Calculations on AlGa$_2$As$_2$Sb (#156) (+1% uniaxial strain along [11-20]) with r²SCAN yield an elastic strain energy of 0.820 meV/atom and a stress along the uniaxial loading direction (positive for tension) of 1.051 GPa. Calculations on AlGa$_5$N$_6$ (#156) with r²SCAN (remark: doubtful: it includes the strain energy of another functional's geometry) yield a ΔE$_f$ of -0.8 eV per atom.